Simulation summary

According to HSE06 on r2SCAN geometries, an In atom (bonded to 5 O; 3.00 Å from the defect) at an O vacancy holding two H (charge 0; as two H on metals; the missing O was bonded to 2 Ga and 1 Zn; nearest metals Zn at 1.7 Å, Ga at 2.0 Å, Ga at 2.7 Å, Zn at 2.8 Å and Zn at 3.5 Å) in low-density a-InGaZnO4 (ρ = 5.24 g/cm³) (remark: such values missed their lab check, which had only other elements; a learned potential made the glass; includes a lasting rearrangement of the glass) has a C_Q(¹¹⁵In) of 243 MHz.